Calculated properties

BEEF-vdW on rev-vdW-DF2 geometries gives an ordered monolayer of the phosphonic acid C4H11O3P (R-PO(OH)2 → RPO3H* + H*, R = butyl, H* on a surface anion) on bare (111)-oriented Cu$_{2}$O surface (remark: not checked against measurements; a non-stoichiometric surface may be more stable; a small difference, which magnifies errors; at one density or more, not every molecule is bonded to the surface; at one density or more, protons moved, so the layer isn't quite the equation's product; at one density or more, includes a rearrangement of the surface) a reaction energy per added molecule (on going from 3.23 to 4.84 per nm², negative if favourable) of -0.7 eV.
rev-vdW-DF2 predicts that the reaction HI* → H* + I* on Rh(111) precovered with 2.5 Me-amd per nm² (1.57 nm² cell, Me-amd: N,N'-dimethylacetamidinate) (remark: not checked against measurements) has a reaction energy (each species adsorbed separately) of -2.05 eV.
HSE06 hybrid DFT gives Pt at the Si position (Pt$_\text{Si}$) in 4H-silicon carbide (4H polytype, charge -2, spin 1, on the hexagonal site of Si, about C3v symmetry, nucleus: C with 3 Si at 1.82 to 1.83 Å and 1 Pt at 2.09 Å, 2.09 Å from the atom with the most spin, mean of 3 alike) (remark: the ground state is unsure) a principal ¹³C hyperfine value (smallest in size) of 2.69 MHz, a principal ¹³C hyperfine value (middle in size) of 6.03 MHz, a principal ¹³C hyperfine value (largest in size) of 28.5 MHz and a core-polarization part of the isotropic ¹³C hyperfine coupling of -10.7 MHz.
r2SCAN meta-GGA gives ruthenium in Fm$\bar{3}$m, #225 (under a constant hydrostatic pressure of 4 GPa, in tension along [111], other stresses relaxed, stress and strain counted from the hydrostatic state) a transverse strain (along [1-10], at 1% tensile strain) of -0.2 % and a transverse strain (along [1-10], at 2.5% tensile strain) of -0.4 %.
DD-PBE0 on HSE06 geometries predicts that a C–Ca defect pair (C$_\text{Al}$–Ca$_\text{Al}$) in sapphire (alumina) (charge -3, spin 1/2, about C1 symmetry, nucleus: Al with 3 O at 1.77 to 1.86 Å and 1 C at 2.04 Å, 2.04 Å from the atom with the most spin) (remark: the sign means little, as η is near 1) has a quadrupole coupling eQVzz/h of ²⁷Al of 6.27 MHz.
r2SCAN meta-GGA gives polar orthorhombic (Pca21) Hf$_{0.25}$Zr$_{0.75}$O$_{2}$ with Ti on 6.25% of the cation sites (stress-free, one quasi-random Zr23Hf7Ti2O64 cell, uniform polarization reversal with the polar and spacer layers swapping roles) (remark: not checked against measurements; another path to the same state is lower) a switching barrier of 50.5 meV per formula unit.
HSE06 on r²SCAN+rVV10 geometries predicts that the polar Pca2₁ phase of Hf$_{0.75}$Zr$_{0.25}$O$_{2}$ with 12.5 cat.% Y and compensating vacancies on 3.12% of O sites (stress-free, one quasi-random Hf21Zr7Y4O62 cell, uniform polarization reversal through the tetragonal structure) (remark: not checked against measurements) has a switching barrier of 33.4 meV per formula unit.
r2SCAN meta-GGA predicts that an extra Ni atom in amorphous HfAl2O5 (charge +3, mean over cells' lowest sites) (remark: this method missed its lab check; a learned potential made the glass) has a distance from Ni to its nearest atom of 1.83 Å.